| crystal | symmetry | functional | result |
|---|---|---|---|
| RbLiTiO3 | Cmcm, orthorhombic | DFT-r2SCAN | magnitude of the Li quadrupole coupling constant 0.051 MHz; highest NQR transition frequency for Li 0.028 MHz; Vzz at the Ti nucleus 2.00 ×10²¹ V/m²; EFG asymmetry parameter η at the Ti site 0.62; magnitude of the Ti quadrupole coupling constant 11.9 MHz; highest NQR transition frequency for Ti 2.45 MHz |
| KCaAlTe3 | Cmcm, orthorhombic | r2SCAN+rVV10 | magnitude of the Ca quadrupole coupling constant 1.57 MHz; highest NQR transition frequency for Ca 0.335 MHz; Vzz at the Al nucleus -2.40 ×10²¹ V/m²; EFG asymmetry parameter η at the Al site 0.53; magnitude of the Al quadrupole coupling constant 8.49 MHz; highest NQR transition frequency for Al 2.43 MHz |